DFT results

Within PET-OMat-S (machine-learned potential), neutral Pt on the Rh site (Pt_Rh) in orthorhombic Ca₃Pt₂Rh₂Ge₄ in Immm (33-atom supercell, elemental reference states) is found to have a formation energy of 0.03 eV.
Neutral Zn on the Sn site (Zn_Sn) in tetragonal ZnGa₂SnN₄ in I-4 (40-atom supercell, elemental reference states) was studied in r2SCAN meta-GGA, where its formation energy equals 2.78 eV.
A neutral H interstitial in InTaOBr4 in P1 (28-atom cell, from the pure elements) was studied in vdW-DF3-opt1 (remark: doubtful: it includes the strain energy of another functional's geometry), where its formation energy equals 0.85 eV.
Within HSE06 hybrid DFT, a neutral Rh vacancy defect (Vac_Rh) (8-fold site) in tetragonal Ru₂Rh₃CoAl₆ in I4/mmm (24-atom supercell, elemental reference states) (remark: doubtful: it includes the strain energy of another functional's geometry) is found to have a formation energy of 3.26 eV.